Simulation summary

At the MACE-MPA-0 (machine-learned potential) level, Mg3Zr4Al (P4/mmm, No. 123) shows an E_form of -0.03 eV per atom. At the r2SCAN level, Ti2N2O (I4/mmm, No. 139) shows an E_form of -2.21 eV per atom.